DFT results

With harmonic transition-state theory on r²SCAN+rVV10//rev-vdW-DF2, we obtain for the reaction Mo((CH3)3CN)2(N(CH3)2)2* → Mo((CH3)3CN)(N(CH3)2)2* + (CH3)3CN* on Si-terminated Mo3Si(110) (remark: the same calculation in rev-vdW-DF2 missed its lab check on barriers; the barrier may be far too high, as the path may not begin at the reactant's lowest pose) a decadic logarithm of the forward rate coefficient in s⁻¹ at 200 °C of -3.8, a decadic logarithm of the forward rate coefficient in s⁻¹ at 300 °C of -1.0 and a decadic logarithm of the forward rate coefficient in s⁻¹ at 400 °C of 1.0.
With harmonic transition-state theory on optB88-vdW//rev-vdW-DF2, we obtain for SiH₃OC(CH₃)(CHC(CH₃)(O))* → acac* + SiH₃* on Pt(111) (acac: acetylacetonate) (remark: the same calculation in rev-vdW-DF2 missed its lab check on barriers; a lower, chelated state may have been missed; the path may rise further; it probably has a faster way to split; only an estimate, as no saddle converged; further bonds break past the saddle) a decadic logarithm of the forward rate coefficient in s⁻¹ at 200 °C of 12.4, a decadic logarithm of the forward rate coefficient in s⁻¹ at 300 °C of 12.4 and a decadic logarithm of the forward rate coefficient in s⁻¹ at 400 °C of 12.4.
Calculations on the reaction NiH(tmeda)Cl* → Ni(tmeda)Cl* + H* on Al-terminated Ni2Al3(10-11) (tmeda: tetramethylethylenediamine) with harmonic transition-state theory on RPBE//rev-vdW-DF2 yield a decadic logarithm of the forward rate coefficient in s⁻¹ at 200 °C of 8.8, a decadic logarithm of the forward rate coefficient in s⁻¹ at 300 °C of 9.6, a decadic logarithm of the forward rate coefficient in s⁻¹ at 400 °C of 10.2 and a log10 of the reverse reaction rate per site in s⁻¹ at unit coverages and 300 °C of 7.8.
With harmonic transition-state theory on RPBE//rev-vdW-DF2, we obtain for the step in which surface-bound cyclopentadienyl reacts with one O adatom to leave the CCHCHCHCH ring and OH bound to Ir(100) a log10 of the forward rate constant in site⁻¹ s⁻¹ at 200 °C and unit coverages of 0.9, a log10 of the forward rate constant in site⁻¹ s⁻¹ at 300 °C and unit coverages of 2.9, a log10 of the forward rate constant in site⁻¹ s⁻¹ at 400 °C and unit coverages of 4.3 and a log10 of the reverse reaction rate per site in s⁻¹ at unit coverages and 300 °C of 7.6.
With harmonic transition-state theory on r²SCAN+rVV10//rev-vdW-DF2, we obtain for the reaction Al(acac)Cl2* → AlCl2* + acac* on Al-terminated NiAl(100) (acac: acetylacetonate) (remark: the same calculation in rev-vdW-DF2 missed its lab check on barriers; an adsorbate has partly split; DFT didn't follow the whole path) a decadic logarithm of the forward rate coefficient in s⁻¹ at 200 °C of 2.8, a decadic logarithm of the forward rate coefficient in s⁻¹ at 300 °C of 4.7 and a decadic logarithm of the forward rate coefficient in s⁻¹ at 400 °C of 6.0.
With harmonic transition-state theory on optB88-vdW//rev-vdW-DF2, we obtain for the reaction RhCp(CO)2* → RhCp(CO)* + CO* on Rh(211) precovered with 7.9 NH per nm² (1.78 nm² cell) (remark: the same calculation in rev-vdW-DF2 missed its lab check on clean surfaces' barriers; an adsorbate's ring lies on the surface, and has nearly left its metal; the barrier may be too high, as the path starts above the reactants' lowest state; may be too fast, as any rise to the separated fragments isn't counted) a decadic logarithm of the forward rate coefficient in s⁻¹ at 200 °C of 4.5, a decadic logarithm of the forward rate coefficient in s⁻¹ at 300 °C of 6.0 and a decadic logarithm of the forward rate coefficient in s⁻¹ at 400 °C of 7.0.
With harmonic transition-state theory on rev-vdW-DF2, we obtain for the reaction Hf(NH3)Cp2Cl2* → Hf(HCl)(NH2)Cp2Cl* on Hf/N-terminated HfN(100) (remark: this method missed its lab check on barriers; the barrier may be far too high, as the path may not begin at the reactant's lowest pose; only an estimate, as no saddle converged) a decadic logarithm of the forward rate coefficient in s⁻¹ at 200 °C of -6.4, a decadic logarithm of the forward rate coefficient in s⁻¹ at 300 °C of -3.0 and a decadic logarithm of the forward rate coefficient in s⁻¹ at 400 °C of -0.5.
With harmonic transition-state theory on optB88-vdW//rev-vdW-DF2, we obtain for the reaction MoH2Cp2* + O* → MoH2(Cp)* + cyclo[CH(O)CHCHCHCH]* on Mo(321) precovered with 10.8 O per nm² (1.67 nm² cell) (remark: the same calculation in rev-vdW-DF2 missed its lab check on clean surfaces' barriers; an adsorbate's ring lies on the surface, and has nearly left its metal; an adsorbed state may be short-lived; it may split as it lands; the barrier may be far too high, as the path may not begin at the reactant's lowest pose; the layer rearranges into a higher form than its reference, and a lower one may exist; the barrier may be too low, as DFT didn't follow the whole path; DFT didn't follow the whole path; may be too fast, as any rise to the separated fragments isn't counted) a log10 of the forward rate constant in site⁻¹ s⁻¹ at 200 °C and unit coverages of -17.8, a log10 of the forward rate constant in site⁻¹ s⁻¹ at 300 °C and unit coverages of -12.5 and a log10 of the forward rate constant in site⁻¹ s⁻¹ at 400 °C and unit coverages of -8.8.
Calculations on H₂* → 2 H* on dmpd-precovered Ru(101̄5) (1.8 dmpd nm⁻²) (1.69 nm² cell, dmpd: 2,4-dimethylpentadienyl) with harmonic transition-state theory on optB88-vdW//rev-vdW-DF2 (remark: the same calculation in rev-vdW-DF2 missed its lab check on clean surfaces' barriers; an adsorbed state may be short-lived; it may split as it lands) yield a decadic logarithm of the forward rate coefficient in s⁻¹ at 200 °C of 13.0, a decadic logarithm of the forward rate coefficient in s⁻¹ at 300 °C of 13.0 and a decadic logarithm of the forward rate coefficient in s⁻¹ at 400 °C of 13.0.
Calculations on the reaction Al(hfac)* → Al* + hfac* on Al-terminated θ-CuAl2(001) precovered with 8.2 F per nm² (1.83 nm² cell, hfac: hexafluoroacetylacetonate) with harmonic transition-state theory on optB88-vdW//rev-vdW-DF2 (remark: the same calculation in rev-vdW-DF2 missed its lab check on clean surfaces' barriers; the surface itself rearranges; the barrier may be too high, as the path starts above the reactants' lowest state; the layer rearranges into a higher form than its reference, and a lower one may exist; may include a further rebuilding of the surface) yield a decadic logarithm of the forward rate coefficient in s⁻¹ at 200 °C of -2.0, a decadic logarithm of the forward rate coefficient in s⁻¹ at 300 °C of 0.6 and a decadic logarithm of the forward rate coefficient in s⁻¹ at 400 °C of 2.3.
With harmonic transition-state theory on RPBE//rev-vdW-DF2, we obtain for CH₂CH(ads) → CH₂(ads) + CH(ads) on HfSi(210) (Si termination, cell axes b < c < a) a decadic logarithm of the forward rate coefficient in s⁻¹ at 200 °C of -4.4, a decadic logarithm of the forward rate coefficient in s⁻¹ at 300 °C of -1.3, a decadic logarithm of the forward rate coefficient in s⁻¹ at 400 °C of 0.9 and a log10 of the reverse reaction rate per site in s⁻¹ at unit coverages and 300 °C of -1.2.
With harmonic transition-state theory on optB88-vdW//rev-vdW-DF2, we obtain for the Si₂H₆* → SiH₃SiH₂* + H* step on a CoSi(100) slab with Co/Si termination and 1.3 iPr-amd per nm² already adsorbed (1.56 nm² cell, iPr-amd: N,N'-diisopropylacetamidinate) (remark: the same calculation in rev-vdW-DF2 missed its lab check on clean surfaces' barriers; it may split as it lands) a decadic logarithm of the forward rate coefficient in s⁻¹ at 200 °C of 7.5, a decadic logarithm of the forward rate coefficient in s⁻¹ at 300 °C of 8.4 and a decadic logarithm of the forward rate coefficient in s⁻¹ at 400 °C of 9.1.